DFT results

In experiments on LiZnSb (GaGeLi type, P63mc), the density is 5.222 g/cm³. Within PBEsol, LiZnSb (P4/nmm) is found to have a theoretical density of 5.346 g cm⁻³, a mean NN distance of 2.768 angstrom, a unit-cell edge length a of 4.241 angstrom, a c-axis lattice parameter of 6.704 angstrom and a mean Li-site bond distance (CN = 9) of 3.000 angstrom. Within PBEsol, Cs3KI4 (Pm-3m) is found to have a theoretical density of 3.676 g cm⁻³, a mean NN distance of 3.765 angstrom, a unit-cell edge length a of 7.531 angstrom, an average bond length from K to its 6 closest atoms of 3.765 angstrom and an average bond length from Cs to its 6 closest atoms of 3.765 angstrom. AlBPSb (P3m1) was studied in PBEsol, where its theoretical density equals 4.090 g cm⁻³, its mean NN distance equals 2.155 angstrom, its unit-cell edge length a equals 3.753 angstrom, its c-axis lattice parameter equals 6.343 angstrom and its mean Al-site bond distance (CN = 3) equals 2.339 angstrom. WV2Ru (Fm-3m) was studied in PBEsol, where its theoretical density equals 11.78 g cm⁻³, its mean NN distance equals 2.606 angstrom, its unit-cell edge length a equals 6.019 angstrom and its mean V-site bond distance (CN = 8) equals 2.606 angstrom.